crystal & symmetry & case & theory & result \\
\hline
Ta3Al2C3Si2 & R3m & +0.75% biaxial strain in the (10-10) plane & PBEsol & length of lattice vector c 46.98 Å; mass per unit volume 8.890 g cm⁻³; mean nearest-neighbor separation 2.234 Å; shortest bond length from C to its first coordination sphere 2.047 Å; distance from C to its farthest first-shell neighbor 2.262 Å; strain along the (10-10) plane normal -0.373 % \\
AgScO$_2$ & R3m & - & PBE & cell volume per atom 13.6 Å³/atom \\